[SOGGA] tetragonal LaAu2In2 in I4/mmm, #139: density of states within about 0.2 eV of the Fermi energy = 0.539 states/eV per atom